Simulation summary

At the HSE06 on r²SCAN geometries level, an In atom (bonded to 5 O; 2.98 Å from the defect) at interstitial H (charge -1; as a hydroxyl; nearest metals In at 2.6 Å, In at 2.7 Å, Ga at 2.8 Å, In at 2.8 Å and In at 3.0 Å) in a-InGaZnO₄ cooled at a rate of 270 × 10¹² K/s (remark: such values missed their lab check, which had only other elements; a learned potential made the glass; metals trap two of the electrons, and in HSE06 such forms are almost never as stable as charge +1; includes a lasting rearrangement of the glass; the sign means little, as η is near 1) shows a C_Q (e²qQ/h) of ¹¹⁵In of -155 MHz.
At the r2SCAN meta-GGA level, the Σ37 (743)[-111] symmetric tilt grain boundary in fcc Al (remark: not checked against measurements) shows a W_sep (to plain, relaxed crystal faces) of 1.53 J m⁻² and a work of separation of the perfect crystal along the grain boundary planes of 2.17 J m⁻².
At the ωB97M-V//ωB97X-D3(BJ) level, YI₂(OH)⁻(g) → YI₂⁻(g) + OH(g) (remark: not checked against measurements) shows a D(0 K) of 5.06 eV.
According to CCSD(T)//ωB97X-D3(BJ), the gas-phase dissociative ionization e⁻ + SnH2(NHMe2) → SnH(NHMe2) + H⁺ + 2 e⁻ (remark: not checked against measurements) has a thermodynamic energy threshold E_thr at 0 K of 16.39 eV.